Calculated properties

Zr4SiSn (I422); DFT (PBEsol); volume 20.6 Å³ per atom
tetragonal CrTiN$_2$ (#123); DFT (r2SCAN); volume 9.2 Å³ per atom
TiGeO4 (Cmmm); DFT (PBEsol); volume 9.9 Å³ per atom
monoclinic Pt$_2$Co$_3$Rh (#10); DFT (PBEsol); volume 12.7 Å³ per atom